Calculations on the gas-phase reaction BiHCl2 → BiCl2 + H with PBE0-D3(BJ) (remark: not checked against measurements) yield a bond strength as the dissociation enthalpy at T = 298 K of 215.4 kJ mol⁻¹ and an entropy of reaction at 298 K and 1 bar of 110 J/(mol K).

Calculations on the gas-phase reaction Zr(NMe2)3(OMe) → Zr(NMe2)3 + OMe with CCSD(T)//PBE0-D3(BJ) (remark: not checked against measurements) yield a bond strength as the dissociation enthalpy at T = 298 K of 483.9 kJ mol⁻¹.

With CCSD(T)//PBE0-D3(BJ), we obtain for the gas-phase reaction Sn(NHMe)4 → Sn(NHMe)3 + NHMe (remark: not checked against measurements) a bond strength as the dissociation enthalpy at T = 298 K of 273.9 kJ mol⁻¹.

With ωB97M(2)//PBE0-D3(BJ), we obtain for the gas-phase reaction AlMe2(NHMe) → AlMe2 + NHMe (remark: not checked against measurements) a bond strength as the dissociation enthalpy at T = 298 K of 430.7 kJ mol⁻¹.

Calculations on the gas-phase reaction YCl2(OSiMe3) → YCl2 + OSiMe3 with CCSD(T)//PBE0-D3(BJ) (remark: not checked against measurements) yield a bond strength as the dissociation enthalpy at T = 298 K of 571.5 kJ mol⁻¹.

Calculations on the gas-phase reaction In(iPr-amd)3 → In(iPr-amd)2 + iPr-amd (iPr-amd: N,N'-diisopropylacetamidinato) with ωB97M(2)//PBE0-D3(BJ) (remark: not checked against measurements) yield a bond strength as the dissociation enthalpy at T = 298 K of 352.8 kJ mol⁻¹.

With ωB97M(2)//PBE0-D3(BJ), we obtain for the gas-phase reaction Ta(OH) → Ta + OH (remark: not checked against measurements; spin-orbit coupling is treated only roughly) a bond strength as the dissociation enthalpy at T = 298 K of 459.0 kJ mol⁻¹.

Calculations on the gas-phase reaction LaBr3 → LaBr2 + Br with ωB97M-V//PBE0-D3(BJ) (remark: not checked against measurements) yield a bond strength as the dissociation enthalpy at T = 298 K of 454.1 kJ mol⁻¹, a Gibbs free energy of reaction at 298 K and 1 bar of 415 kJ mol⁻¹, a Gibbs free energy of reaction at 500 K and 1 bar of 386 kJ mol⁻¹ and a Gibbs free energy of reaction at 700 K and 1 bar of 358 kJ mol⁻¹.